- monoclinic GdK$_{3}$O$_{3}$ (C2/m): r2SCAN calculated band gap 2.5 eV
- h-RuHfP: r2SCAN crystal density 11.55 g/cc, energy above the lowest-energy combination of other phases 14 meV atom⁻¹, E$_{coh}$ 6.49 eV per atom, total density of states (TDOS) at E$_{F}$ 0.70 per eV per atom
- cubic SnS$_{2}$ (Fd-3m): HSE06+D3 calculated band gap 2.0 eV [expt.: SnS2 (P-3m1): band gap = 2.1 eV (n-type)]
- trigonal Th$_{3}$AcN$_{5}$ (P3m1): r2SCAN magnetic moment per atom 0.0 μB/atom
- tetragonal CoAcSb$_{2}$ (P4/nmm): r2SCAN crystal density 8.28 g/cc, energy above the lowest-energy combination of other phases 130 meV atom⁻¹, E$_{coh}$ 4.01 eV per atom, total density of states (TDOS) at E$_{F}$ 0.51 per eV per atom
- GaSb grown at 500 °C (anion share 0.2) with Be at a doping level of 10^19 cm⁻³: our DFT code (r2SCAN) (remark: an upper limit) log₁₀(compensating charge density/cm⁻³) 12
- WS$_{2}$ grown at 700 °C (anion share 0) with Ta at a doping level of 10^19.2 cm⁻³: VASP (PBEsol with hybrid band edges) (remark: in holes, at the solubility limit) common logarithm of the doping limit per cubic centimetre 19.70
- H$_{3}$C-Si-Si(NH)-CH$_{3}$ dimer structure: PBE strain and steric energy 1.43 eV per dimer, ionisation energy 3.60 eV
- tetragonal Ru$_{2}$NdP$_{2}$ (I4/mmm): r2SCAN ΔE$_{f}$ -1.1 eV per atom
- cubic RuRa$_{2}$H$_{6}$ (3 3 1) surface (Fm-3m): r2SCAN+rVV10 γ$_{surf}$ 0.7 J/m²
- hexagonal HgW$_{12}$C$_{11}$ (P-6m2): r2SCAN ΔE$_{f}$ -0.1 eV per atom
- LaPtGe2 (Immm), (013) surface: r2SCAN work function φ 3.3 eV
- O-bridged dimer H–Si(NH)–O–Si(O)–OH at an applied strain of +2%: PBE strain and steric energy 1.13 eV per dimer, ionisation energy 4.12 eV
- dilute Au in Cu (620 °C, −1.5 GPa): PBEsol (remark: positive pressure is hydrostatic tension) E$_{b}$(solute–vacancy) 0.156 eV, activation energy for vacancy–solute exchange 0.820 eV, Ω$_{rel}$ of the solute 6.63 Å^3
- BaZnBr4 (I41/a): r2SCAN ΔE$_{f}$ -1.8 eV per atom
- MoSe2, doped with 10^20.6 cm⁻³ Nb, grown at 900 °C with anion share 0.8: our DFT code (r2SCAN) log10 of the p-type carrier density in 1/cm³ 20.60, acceptor depth 0.0840 eV, supersaturation expressed as a chemical potential difference -0.150 eV
- L10 ZnNi (P4/mmm): PBE ΔE$_{f}$ -0.3 eV per atom
- tetragonal GaRuLa (P4/nmm): r2SCAN magnetic moment per atom 0.0 μB/atom
- crystal of GaSb with germanium doping of 10^19.45 per cm³, thermally annealed at 450 °C following 700 °C growth at anion share 0.66 under hydrogen at 10^−1 bar: VASP (PBEsol) log10 of the p-type carrier density in 1/cm³ 19.60, log₁₀(compensating charge density/cm⁻³) 15.59, decimal logarithm of the solubility in atoms per cubic centimetre 20.67, supersaturation expressed as a chemical potential difference -0.533 eV
- tetragonal AlPd$_{2}$Dy$_{5}$ (I4/mcm), H at an interstitial site (H$_{\mathrm{i}}$): r2SCAN (remark: 4f moments left out) binding energy (BE) of one additional H atom 1.22 eV, partial atomic volume of a single added H atom 0.2 Å^3, total magnetic moment of the cell with one extra H atom relative to the pristine cell -1.4 μB
- cubic BN crystal with 10^19 magnesium atoms per cubic centimeter, grown at a temperature of 1700 °C and an anion share of 1: our DFT code (r2SCAN) supersaturation expressed as a chemical potential difference 3.45 eV
- trigonal Ni$_{31}$Ge$_{5}$Si$_{7}$ (0001) surface (P321): RPBE RPBE ΔE$_{ads}$(*C) 1.57 eV, RPBE ΔE$_{ads}$(*O) 0.24 eV, RPBE adsorption energy difference E$_{ads}$(C) − E$_{ads}$(O) 1.33 eV
- Si, doped with 10^19.92 cm⁻³ B and 10^20 cm⁻³ Sn, grown at 1200 °C with 10^−6 bar of hydrogen: VASP (PBEsol) log10 of the p-type carrier density in 1/cm³ 19.92, acceptor depth 0.0263 eV, log₁₀(compensating charge density/cm⁻³) 13.23, supersaturation expressed as a chemical potential difference -0.120 eV
- PbInCl7 (C2/m), (010) surface: r2SCAN+rVV10 γ$_{surf}$ 0.2 J/m²
- Si: silicon with 2 Sb added and 1 Si removed, in charge state +1, structure 6db6e7: r2SCAN energy relative to the starting structure 0.01 eV
- CsMgPt5Bi2 (Amm2), (001) surface, another cut: r2SCAN+rVV10 γ$_{surf}$ 0.5 J/m²
- orthorhombic CaB$_{2}$O$_{4}$ (Pbcn): r2SCAN crystal density 2.71 g/cc, energy above the lowest-energy combination of other phases 22 meV atom⁻¹, E$_{coh}$ 6.60 eV per atom [expt.: density = 2.7 g/cm³ (orthorhombic)]
- orthorhombic HgYCsSe$_{3}$ (Cmcm): r2SCAN+rVV10 ΔE$_{f}$ -1.5 eV per atom
- orthorhombic PbLiF$_{3}$ (Amm2): HSE06 calculated band gap 5.4 eV
- AcIrInSn2 (P4/nmm): r2SCAN crystal density 9.90 g/cc, energy above the lowest-energy combination of other phases 11 meV atom⁻¹, E$_{coh}$ 4.53 eV per atom, total density of states (TDOS) at E$_{F}$ 0.35 per eV per atom
- tetragonal Ir$_{2}$PaB$_{2}$C (I4/mmm): r2SCAN average volume per atom 12 Å3/atom
- tetragonal AlKSe$_{2}$ (I-42d): DD-RSH-CAM with spin-orbit coupling calculated band gap 4.6 eV